r2SCAN on HSE06 geometries run on cubic yttrium sesquioxide, complex formed by Y-site Zr and Y-site Al, charge 0, spin 1/2, on the Y site with 6 O at a mean 2.28 Å and the Y site with 6 O at a mean 2.28 Å, about C1 symmetry, nucleus: Y with 6 O at 2.22 to 2.46 Å, 3.79 Å from the atom with the most spin (remark: hardly checked against measurements for such a metal; the orbital term is left out, and may be large; the isotropic part lacks core polarization) finished: ⁸⁹Y Fermi contact coupling a_iso = -43.1 MHz, ⁸⁹Y dipolar hyperfine coupling constant T (A∥ = A_iso + 2T) = -4.57 MHz